Simulation summary

[r²SCAN molecular dynamics] fluorinated m-HfO2(001) (7.6 bridging F nm⁻²), recoil ejection of Hf from the surface, kick along the outward normal to the Hf atom, which has 4 Hf-O and 2 Hf-F bonds to the surface and lies 1.13 Å below the highest atom, 1.06 nm² cell at 0 K, one trajectory after a recoil of 17.35 eV, the departing fragment being the kicked atoms with any ligands that hung on them, less any that have broken away (remark: may be off, as the trajectory didn't conserve energy well): normal-component kinetic energy of the leaving fragment at 138.08 fs = 1.65 eV, normal-component kinetic energy of the leaving fragment at 181.38 fs = 1.57 eV, normal-component kinetic energy of the leaving fragment at 225.27 fs = 0.90 eV, normal-component kinetic energy of the leaving fragment at 278.78 fs = 0.78 eV, normal-component kinetic energy of the leaving fragment at 330.17 fs = 1.41 eV, normal-component kinetic energy of the leaving fragment at 371.67 fs = 1.46 eV